{"formula": "rhombohedral Mg3Hg2Te5", "sg": "R3m, no. 160", "xc": "PET-MAD-S 1.6 (machine-learned potential)", "shear modulus (VRH average) [GPa]": 10.91, "VRH Young's modulus [GPa]": 29.77, "c11 [GPa]": 54.95, "c12 [GPa]": 29.68, "c13 [GPa]": 25.15, "c33 [GPa]": 60.56}
{"formula": "monoclinic Be2Si2P3As", "sg": "C2, no. 5", "xc": "PET-OMat-S (machine-learned potential)", "shear modulus (VRH average) [GPa]": 64.05, "VRH Young's modulus [GPa]": 154.5, "νH": 0.206, "longitudinal sound velocity vl (polycrystalline) [km s⁻¹]": 7.750, "S-wave velocity of the polycrystalline material [km s⁻¹]": 4.715, "elastic-constant Debye temperature TD [K]": 598.0}